* V_O + NH near the interface of a-SiO<sub>2</sub> on a-InGaZnO<sub>4</sub> (model no. 2), distance from interface 1 into the amorphous InGaZnO<sub>4</sub>: 6.6 Å: HISS (remark: one site in one model; the glass itself may hold the carrier; the passivant doesn't stay bonded at the defect; the same calculation in HSE06 missed its lab check) (+2/+1) charge transition level above the VBM of amorphous InGaZnO<sub>4</sub> 0.91 eV